{"formula": "Pt3Ru2 (10-11) surface", "sg": "#166", "case": "7.0 Å thick layer", "xc": "optB88-vdW", "DOS within ~0.2 eV of E_F [states/eV per atom]": 1.284}
{"formula": "Nb5V", "sg": "C2/m", "case": "(100) surface, 9.7 Å film", "xc": "DFT-PBEsol", "DOS within ~0.2 eV of E_F [states/eV per atom]": 1.177}
{"formula": "Ti3Ni2Si4", "sg": "C2/m", "case": "(001) surface, 13.6 Å film", "xc": "v2-sregTM", "DOS within ~0.2 eV of E_F [states/eV per atom]": 0.590}
{"formula": "SrAuP", "sg": "Immm", "case": "(100) surface, 6.4 Å film", "xc": "r2SCAN+SOC", "DOS within ~0.2 eV of E_F [states/eV per atom]": 0.303}